Computed values

We ran r²SCAN on the O–vacancy complex in iridium [#225] (oxygen with 3 Ir in its first coordination shell) and found that its vibrational energy ħω of O in the fixed host (lowest of three modes) is 58 meV, its vibrational energy ħω of O in the fixed host (middle of three modes) is 64 meV and its vibrational energy ħω of O in the fixed host (highest of three modes) is 64 meV.

When interstitial O (O_i) diffusion in titanium [#194] (O in 4-fold Ti coordination at the rate-determining saddle point for three-dimensional diffusion) is calculated with r²SCAN, the vibrational energy ħω of O in the fixed host (lower of two modes across the path) is 60 meV and the vibrational energy ħω of O in the fixed host (higher of two modes across the path) is 75 meV.

When O migration by the interstitial mechanism in TiSi2 [Cmcm] (at the highest saddle for diffusion within the (010) plane, O next to 3 Si and 1 Ti) is calculated with r²SCAN, the vibrational energy ħω of O in the fixed host (lower of two modes across the path) is 54 meV and the vibrational energy ħω of O in the fixed host (higher of two modes across the path) is 80 meV.

We ran r²SCAN on interstitial O in RhSi [Pnma] (another low site, O next to 1 Si and 3 Rh, 1.20 Å from the nearest ideal Si site) and found that its vibrational energy ħω of O in the fixed host (lowest of three modes) is 57 meV, its vibrational energy ħω of O in the fixed host (middle of three modes) is 58 meV and its vibrational energy ħω of O in the fixed host (highest of three modes) is 87 meV.